Computed values

B3NP2 (P3m1) / r²SCAN / average volume per atom 9.8 Å³/atom
orthorhombic LaInHgTe<sub>3</sub> (Cmcm, No. 63) / HSE / average volume per atom 34.9 Å³/atom
orthorhombic TiNb<sub>11</sub> (Cmmm, No. 65), -1% strain applied along the [100] axis / PET-OMat-S (machine-learned potential) / average volume per atom 18.2 Å³/atom
Na2PtC6N6 (P-31m) / GGA-PBEsol / average volume per atom 17.1 Å³/atom